First-principles data

crystal	space group	method	result
ordered Ga$_{0.75}$Al$_{0.25}$Sb$_{0.25}$As$_{0.75}$	No. 8	GFN1-xTB (tight binding)	lowest q = 0 optical phonon frequency ν$_{opt}$ (minus sign if imaginary) 26.88 1/cm
YInAlN$_{3}$	No. 156	GGA-PBE	lowest q = 0 optical phonon frequency ν$_{opt}$ (minus sign if imaginary) 100.6 1/cm; mean electronic dielectric constant ε$_{∞}$ 8.433